Calculated properties

crystal  case  method  remark  isotropic Mo-95 hyperfine coupling constant of the atom with the largest spin density, charge state -2 [MHz]
V_S + F near the interface of amorphous HfO₂ on single-layer MoS₂  1.5 Å into the monolayer MoS2 from interface 1  HSE06+D3(BJ)  one site in one model; this method missed its lab check  74.7